Simulation summary

With r2SCAN0, we obtain for rhombohedral BiFeO3 (space group R3c, #161) a theoretical least direct gap of 4.90 eV.
Calculations on Ba8Sn4S15 (space group Pca21, #29) with r2SCAN+D4 yield a theoretical least direct gap of 2.40 eV. Experimentally, it has a band gap of 2.31 eV (orthorhombic).
Calculations on BaAg2SnS4 (space group I222) (on the r2SCAN structure) with PBE0 yield a theoretical least direct gap of 2.63 eV.
With PBE0, we obtain for CdSiP2 chalcopyrite a theoretical least direct gap of 2.67 eV. Measurements on it find a smallest direct gap of 2.65 eV (298 K).
Calculations on K2ZnSn2Se6 (space group P4/ncc) (on the r2SCAN+rVV10 structure) with B3LYP yield a theoretical least direct gap of 2.84 eV.
With DD-RSH-CAM with spin-orbit coupling, we obtain for NaBa2Cu3S5 (space group C2/m, #12) (using the r²SCAN-relaxed structure) a theoretical least direct gap of 2.84 eV.
With HSE06, we obtain for AgGaTe2 (space group I-42d) a theoretical least direct gap of 1.19 eV. Experiment gives it a band gap of 1.32 eV (chalcopyrite, direct).
Calculations on rock salt PbSe (r2SCAN+rVV10 optimized structure) with G0W0@HSE06 yield a theoretical least direct gap of 0.91 eV. Experimentally, it has a smallest direct gap of 0.29 eV (rocksalt, 300 K).